r2SCAN+rVV10 run on tetragonal GeLa4Te3 (I4/mmm, no. 139) finished: G-modulus = 32.5 GPa, modulus of elasticity = 82.5 GPa, Poisson ratio = 0.27, ρ_calc = 6.34 g/cc, bulk modulus −V(∂P/∂V) = 60.1 GPa, Ranganathan–Ostoja-Starzewski anisotropy index = 2.4
DFT-r2SCAN run on Sr3Pd2O6 (C2/c) finished: electron mass 11° off the ab-plane normal = 3.8 m_e, conduction-band effective mass at 11° from the a axis = 11 m_e
r2SCAN+rVV10 run on MnIrO6 (C2) finished: hole effective mass at 10° from the a axis = 3.2 m_e, hole mass along the b-axis = 4.8 m_e, mh at 10° to the (001) plane normal = 9.0 m_e
DFT-r2SCAN run on rhombohedral Al3Mg2Sn (R-3m, no. 166) finished: electronic DOS at the Fermi energy = 0.42 per eV per atom
DFT-r2SCAN run on CaPbAc2O6 (P21/c) finished: 6s orbital population per Pb atom (occupied states) = 0.8, occupied Pb 6s band centre relative to the VBM = -6.51 eV, 6p orbital population per Pb atom (occupied states) = 0.9, occupied Pb 6p band centre relative to the VBM = -2.96 eV, 6d orbital population per Ac atom (occupied states) = 1.1, occupied Ac 6d band centre relative to the VBM = -1.91 eV
r2SCAN+rVV10 run on SrGa2I6 (R3) finished: ΔE(VB1–VB2) = 0.57 eV
DFT-r2SCAN run on orthorhombic Cu5GeZn (Cmmm, no. 65) finished: shortest Cu–Cu distance = 2.46 Å, minimum Cu–Ge interatomic distance = 2.46 Å, minimum Cu–Zn interatomic distance = 2.52 Å
DFT-r2SCAN run on monoclinic La3Ni2Zn4 (C2/m, no. 12) finished: ε2^inter(0.5 eV) = 94, ε2^inter(0.75 eV) = 60, ε2^inter(1 eV) = 47, ε2^inter(1.25 eV) = 30, ε2^inter(1.5 eV) = 20, ε2^inter(2 eV) = 15